{"formula": "the reaction Ti(NH3)I* → Ti(NH2)I* + H* on N/Ti-terminated TiN(100)", "xc": "harmonic transition-state theory on optB88-vdW//rev-vdW-DF2", "remark": "the same calculation in rev-vdW-DF2 missed its lab check on barriers", "log10 of the forward rate constant in s⁻¹ (200 °C)": 8.2, "log10 of the forward rate constant in s⁻¹ (300 °C)": 8.8, "log10 of the forward rate constant in s⁻¹ (400 °C)": 9.2, "log10 of the backward rate constant in s⁻¹ (300 °C, per site at unit coverages)": 0.7}
{"formula": "CH2CC* + O* -> CHCC* + OH* on Ru (10-15)", "xc": "harmonic transition-state theory on rev-vdW-DF2", "remark": "this method missed its lab check on barriers; a much lower path may exist", "log10 of the forward rate constant in s⁻¹ (200 °C, per site at unit coverages)": -4.8, "log10 of the forward rate constant in s⁻¹ (300 °C, per site at unit coverages)": -1.7, "log10 of the forward rate constant in s⁻¹ (400 °C, per site at unit coverages)": 0.6, "log10 of the backward rate constant in s⁻¹ (300 °C, per site at unit coverages)": 2.2}
{"formula": "elementary step CH2NH* → CH2N* + H* on the Si-terminated (210) surface of TiSi (cell with b < c < a)", "xc": "harmonic transition-state theory on optB88-vdW//rev-vdW-DF2", "remark": "the same calculation in rev-vdW-DF2 missed its lab check on barriers", "log10 of the forward rate constant in s⁻¹ (200 °C)": 6.6, "log10 of the forward rate constant in s⁻¹ (300 °C)": 7.8, "log10 of the forward rate constant in s⁻¹ (400 °C)": 8.7, "log10 of the backward rate constant in s⁻¹ (300 °C, per site at unit coverages)": 3.1, "log10 of the reaction probability per collision from the gas (300 °C)": 0.0}
{"formula": "surface reaction AlI2* + CuCl* ⟶ AlClI2* + Cu* on the Al-terminated (001) slab of θ-phase CuAl2", "xc": "harmonic transition-state theory on RPBE//rev-vdW-DF2", "log10 of the forward rate constant in s⁻¹ (200 °C, per site at unit coverages)": 10.0, "log10 of the forward rate constant in s⁻¹ (300 °C, per site at unit coverages)": 10.5, "log10 of the forward rate constant in s⁻¹ (400 °C, per site at unit coverages)": 10.8}
{"formula": "surface dissociation step IrF5* + * → IrF4* + F* on Al/Ir-terminated IrAl(110)", "xc": "harmonic transition-state theory on RPBE//rev-vdW-DF2", "log10 of the forward rate constant in s⁻¹ (200 °C)": 9.7, "log10 of the forward rate constant in s⁻¹ (300 °C)": 10.3, "log10 of the forward rate constant in s⁻¹ (400 °C)": 10.7, "log10 of the backward rate constant in s⁻¹ (300 °C, per site at unit coverages)": 0.0}
{"formula": "reaction Ru(CH3C(CH2)C(CH2)CH2)* → Ru* + CH3C(CH2)C(CH2)CH2* on Ru/Si-terminated CsCl-type RuSi(110)", "xc": "harmonic transition-state theory on RPBE//rev-vdW-DF2", "remark": "a much lower path may exist; DFT didn't follow the whole path", "log10 of the forward rate constant in s⁻¹ (200 °C)": -17.0, "log10 of the forward rate constant in s⁻¹ (300 °C)": -11.6, "log10 of the forward rate constant in s⁻¹ (400 °C)": -7.8, "log10 of the backward rate constant in s⁻¹ (300 °C, per site at unit coverages)": 1.6}
{"formula": "the reaction BBB* → B2* + B* on Si-terminated TaSi2(10-12)", "xc": "harmonic transition-state theory on r2SCAN+rVV10//rev-vdW-DF2", "remark": "the same calculation in rev-vdW-DF2 missed its lab check on barriers; the surface itself rearranges; the saddle has no imaginary mode on a rigid slab", "log10 of the forward rate constant in s⁻¹ (200 °C)": 7.8, "log10 of the forward rate constant in s⁻¹ (300 °C)": 8.7, "log10 of the forward rate constant in s⁻¹ (400 °C)": 9.3}
{"formula": "reaction WCp2* → W(Cp)* + (Cp)* on W(110)", "xc": "harmonic transition-state theory on RPBE//rev-vdW-DF2", "log10 of the forward rate constant in s⁻¹ (200 °C)": 5.4, "log10 of the forward rate constant in s⁻¹ (300 °C)": 6.8, "log10 of the forward rate constant in s⁻¹ (400 °C)": 7.8, "log10 of the backward rate constant in s⁻¹ (300 °C, per site at unit coverages)": 4.1}
{"formula": "Cl loss from MoO2Cl2* to give MoO2Cl* and Cl* on the Si-terminated (112) facet of tetragonal-phase MoSi2 already covered by 4.8 Cl adatoms per nm²", "case": "slab area 1.24 × 10⁻¹⁴ cm² per cell", "xc": "harmonic transition-state theory on RPBE//rev-vdW-DF2", "remark": "the surface itself rearranges; the layer rearranges into a higher form than its reference, and a lower one may exist; may be too fast, as any rise to the separated fragments isn't counted; the reactant is unbound in this method, so this means little", "log10 of the forward rate constant in s⁻¹ (200 °C)": 11.9, "log10 of the forward rate constant in s⁻¹ (300 °C)": 12.0, "log10 of the forward rate constant in s⁻¹ (400 °C)": 12.1}
{"formula": "reaction Rh(MeCp)(chd)* → Rh(MeCp)* + chd* on Rh(111)", "case": "chd: 1,3-cyclohexadiene", "xc": "harmonic transition-state theory on optB88-vdW//rev-vdW-DF2", "remark": "the same calculation in rev-vdW-DF2 missed its lab check on barriers; the saddle is mainly another motion than the bond's breaking", "log10 of the forward rate constant in s⁻¹ (200 °C)": 3.7, "log10 of the forward rate constant in s⁻¹ (300 °C)": 5.3, "log10 of the forward rate constant in s⁻¹ (400 °C)": 6.4, "log10 of the backward rate constant in s⁻¹ (300 °C, per site at unit coverages)": -13.1, "log10 of the reaction probability per collision from the gas (300 °C)": -0.3}
{"formula": "cyclo[CCHCHCHCH]* → cyclo[CCCHCHCH]* + H* on the Si-terminated (111) surface of CoSi2", "xc": "harmonic transition-state theory on r2SCAN+rVV10//rev-vdW-DF2", "remark": "the same calculation in rev-vdW-DF2 missed its lab check on barriers", "log10 of the forward rate constant in s⁻¹ (200 °C)": 3.1, "log10 of the forward rate constant in s⁻¹ (300 °C)": 4.8, "log10 of the forward rate constant in s⁻¹ (400 °C)": 6.0, "log10 of the backward rate constant in s⁻¹ (300 °C, per site at unit coverages)": 4.6}
{"formula": "acetylacetonate release SiCl2OC(CH3)(CHC(CH3)(O))* → acac* + SiCl2* on mixed Co/Si-terminated CoSi(100)", "case": "acac: acetylacetonate", "xc": "harmonic transition-state theory on r2SCAN+rVV10//rev-vdW-DF2", "remark": "the same calculation in rev-vdW-DF2 missed its lab check on barriers; the slab's lower magnetic state isn't used", "log10 of the forward rate constant in s⁻¹ (200 °C)": 5.7, "log10 of the forward rate constant in s⁻¹ (300 °C)": 7.0, "log10 of the forward rate constant in s⁻¹ (400 °C)": 7.9, "log10 of the backward rate constant in s⁻¹ (300 °C, per site at unit coverages)": 11.2}
{"formula": "conversion of Ti(CH3C(CH2)CH3)I3* to TiI3* plus CH3C(CH2)CH3* on the Al3Ti(110) slab terminated by aluminum", "xc": "harmonic transition-state theory on RPBE//rev-vdW-DF2", "remark": "the saddle has no imaginary mode on a rigid slab", "log10 of the forward rate constant in s⁻¹ (200 °C)": 11.3, "log10 of the forward rate constant in s⁻¹ (300 °C)": 11.7, "log10 of the forward rate constant in s⁻¹ (400 °C)": 11.9, "log10 of the backward rate constant in s⁻¹ (300 °C, per site at unit coverages)": 3.9}
{"formula": "the reaction CH3NH2* → CH2NH2* + H* on Ni/Si-terminated NiSi(111)", "xc": "harmonic transition-state theory on RPBE//rev-vdW-DF2", "remark": "a much lower path may exist", "log10 of the forward rate constant in s⁻¹ (200 °C)": -2.8, "log10 of the forward rate constant in s⁻¹ (300 °C)": 0.1, "log10 of the forward rate constant in s⁻¹ (400 °C)": 2.2, "log10 of the backward rate constant in s⁻¹ (300 °C, per site at unit coverages)": -0.8, "log10 of the reaction probability per collision from the gas (300 °C)": -9.9}
{"formula": "reaction Al(CH3)BrCl* → AlBrCl* + CH3* on Al-terminated γ-TiAl(110)", "xc": "harmonic transition-state theory on r2SCAN+rVV10//rev-vdW-DF2", "remark": "the same calculation in rev-vdW-DF2 missed its lab check on barriers; the slab's lower magnetic state isn't used", "log10 of the forward rate constant in s⁻¹ (200 °C)": 8.5, "log10 of the forward rate constant in s⁻¹ (300 °C)": 9.1, "log10 of the forward rate constant in s⁻¹ (400 °C)": 9.6, "log10 of the backward rate constant in s⁻¹ (300 °C, per site at unit coverages)": 11.4, "log10 of the reaction probability per collision from the gas (300 °C)": 0.0}
{"formula": "the reaction CH2NH* → CH2N* + H* on Mo(111)", "xc": "harmonic transition-state theory on r2SCAN+rVV10//rev-vdW-DF2", "remark": "the same calculation in rev-vdW-DF2 missed its lab check on barriers", "log10 of the forward rate constant in s⁻¹ (200 °C)": 2.5, "log10 of the forward rate constant in s⁻¹ (300 °C)": 4.4, "log10 of the forward rate constant in s⁻¹ (400 °C)": 5.7, "log10 of the backward rate constant in s⁻¹ (300 °C, per site at unit coverages)": 0.1, "log10 of the reaction probability per collision from the gas (300 °C)": 0.0}